crystal, symmetry, theory, remark, result
film of RbHoSe₂ (0001) on Cd₂GeAs₄ (100), -, r2SCAN+rVV10, -, work of separation per unit area 0.349 J/m2; closest atomic contact across the interface 3.47 Å; interface dipole potential step ΔV -3.00 eV
AlGaAs₂ (100) [zincblende (110)] with an InN (11-20) overlayer, -, r2SCAN+rVV10 with HSE06 band edges, -, valence band offset ΔEv (positive if lower in AlGaAs₂) -1.15 eV; conduction band offset ΔEc (positive if lower in AlGaAs₂) -2.21 eV
I-42d AgGaTe2(110) on P-3m1 TiS2(0001), -, r2SCAN+rVV10, -, work of separation per unit area 0.218 J/m2; closest atomic contact across the interface 3.35 Å; interface dipole potential step ΔV -0.799 eV
GaSb (110) covered by Zr, -, r2SCAN with HSE06 band edges, this method failed a lab check: a barrier's change between two contacts on one III–V crystal; this method failed a lab check: a barrier's change between two nitrides or other such compounds on Si or Ge, Schottky barrier height for electrons 0.400 eV; Schottky barrier height for holes 0.138 eV
"film of PtTe₂ (0001) on ThTe (110), coincidence cell 2", -, r2SCAN+rVV10, -, work of separation per unit area 1.21 J/m2; closest atomic contact across the interface 3.15 Å; work function of PtTe₂ minus that of ThTe 1.87 eV
film of LaSeF (0001) on V₂O₅ (001), -, r2SCAN+rVV10, -, work of separation per unit area 0.509 J/m2; closest atomic contact across the interface 2.38 Å; interface dipole potential step ΔV -2.98 eV
film of PdCoO₂ (01-12) on OsAs₂ (001), -, r2SCAN+rVV10, this method failed a lab check: work of separation, work of separation per unit area 2.10 J/m2
Ti (11-20)/1L-α-In₂Se₃ (octahedral In down) junction, -, r2SCAN+rVV10, the sheet didn't stay whole, unrelaxed W_sep 6.63 J/m2; height of the monolayer above the substrate surface 0.865 Å; WF of the contact 3.32 eV; vacuum level shift on adding the 2D layer 1.14 eV
P-31m Ta2N(10-10) on F-43m GaP(110), -, r2SCAN+rVV10 with HSE06 band edges, this method failed a lab check: a barrier's change between two metals on one substrate, Schottky barrier height for electrons 1.09 eV; Schottky barrier height for holes 1.12 eV
film of TmIn₃ (111) on LaMg₂ (111), -, r2SCAN+rVV10, -, work of separation per unit area 1.84 J/m2; closest atomic contact across the interface 3.03 Å; work function of TmIn₃ minus that of LaMg₂ 1.06 eV
MgWRh₂, "Fm-3m, #225", r²SCAN, -, first-step mass gain due to Mg uptake 3.9 %
P63/mmc Ru(10-10) on C2/m Sr2Ru3O10(100), -, r2SCAN+rVV10, -, work of separation per unit area 2.22 J/m2; closest atomic contact across the interface 1.80 Å; work function of Ru minus that of Sr₂Ru₃O₁₀ 0.747 eV
MgZrO₃, "R3c, #161", HSE06, -, calculated bandgap energy 6.5 eV
Al3Cu on amorphous Al2O3, -, r²SCAN, a learned potential made the glass, vacuum WF of the gate electrode with the dielectric removed 4.19 eV; rigid work of separation 1.64 J/m2
monolayer MoTe₂ stacked on monolayer WSeTe, -, r2SCAN+rVV10 with HSE06 band edges, -, conduction band offset ΔEc (positive if lower in WSeTe) -0.497 eV
Ba₄Bi₂O, "I4mm, #107", HSE06, -, calculated smallest valence-to-conduction band separation at the same k-point 1.07 eV; calculated fundamental gap including spin–orbit effects 0.49 eV